DFT results

At the hybrid DFT (HSE06) level, Cs2CdGeS2O2 in C2 shows a mean atomic volume of 26 Å3/atom.